AlB2-type YB₂, uniaxial [11̄00] strain of +1.5%, laterally clamped
functional: DFT-PBEsol
density of states within about 0.2 eV of the Fermi level: 0.320 states/eV per atom
mean Fermi velocity: 6.117 10⁵ m/s
energy relative to the unstrained cell: 2.835 meV/atom
uniaxial stress, positive in tension: 5.535 GPa

PtHg2 (P4/mmm)
functional: DFT-PBEsol
density of states within about 0.2 eV of the Fermi level: 0.332 states/eV per atom
mean Fermi velocity: 9.173 10⁵ m/s

indium aluminum nitride InAlN₂ (P3m1), +1.5% biaxial strain in (0001), no Poisson relaxation
functional: r2SCAN+D3(BJ)
static dielectric constant: 10.4

Zn4S3O (P3m1), +2% biaxial strain in the (0001) plane, other dimensions held
functional: DFT-HSE06
calculated smallest direct gap: 2.111 eV